{"formula": "Ca/Ti co-doped rocksalt AlN with 4.17% Ca and 4.17% Ti on the cation sites", "case": "zero stress, one Al₄₄Ca₂Ti₂N₄₈ special quasirandom structure (SQS)", "xc": "HSE06 on r²SCAN+rVV10 geometries", "remark": "the same calculation in r2SCAN+rVV10 missed its lab check", "energy relative to the wurtzite phase [meV per formula unit]": 283.5}
{"formula": "Ca/Hf co-doped rocksalt AlN with 12.5% Ca and 12.5% Hf on the cation sites", "case": "zero stress, one Al₃₆Ca₆Hf₆N₄₈ special quasirandom structure (SQS)", "xc": "HSE06 on r²SCAN+rVV10 geometries", "remark": "the same calculation in r2SCAN+rVV10 missed its lab check", "energy relative to the wurtzite phase [meV per formula unit]": 248.7}
{"formula": "zinc blende Al₀.₇₅Sc₀.₂₅N doped with 2.08% B on the cation sites", "case": "zero stress, one Al₃₅Sc₁₂BN₄₈ special quasirandom structure (SQS)", "xc": "r2SCAN meta-GGA", "remark": "not checked against measurements", "energy relative to the wurtzite phase [meV per formula unit]": 95.9}
{"formula": "layered hexagonal (held flat) GaN with Ca on 12.5% of the cation sites and Zr on 12.5% of the cation sites", "case": "stress-free, one quasi-random Ga36Ca6Zr6N48 cell", "xc": "DFT (PBEsol)", "remark": "not checked against measurements", "energy relative to the wurtzite phase [meV per formula unit]": 254.8}